formula	case	functional	remark	initial-state Sb 3d binding-energy shift from the perfect crystal (mean over 4 atoms 2.5 Å from the defect's centre) [eV]	initial-state Ga 2p binding-energy shift from the perfect crystal (mean over 12 atoms 4.3 Å from the defect's centre) [eV]
GaSb-I	Be replacing Ga, net charge -1 e	r2SCAN meta-GGA	such values missed their lab check, which had only other elements; one k-point can split like atoms by about 0.3 eV	-0.39	-0.20